Computed values

DFT (LDA) predicts that ZnGeN₂ (zinc germanium nitride) (space group P2₁/c) (remark: doubtful: it includes the strain energy of another functional's geometry) has a relative energy vs. the Pna21 polymorph of 84.20 meV/atom.

DFT-PBE gives fluorite-type silica a relative energy vs. the Pna21 polymorph of 1271 meV/atom.

MS2 predicts that chalcopyrite magnesium silicon nitride (remark: doubtful: it includes the strain energy of another functional's geometry) has a relative energy vs. the Pna21 polymorph of 28.43 meV/atom.

DFT-PBE gives ZnSiN₂ (zinc silicon nitride) (space group P2₁/c) a relative energy vs. the Pna21 polymorph of 89.40 meV/atom.

MACE-MPA-0 (machine-learned potential) predicts that Sc₂O₃ (scandium oxide) (space group C2/m) has a relative energy vs. the Pna21 polymorph of -1.49 meV/atom.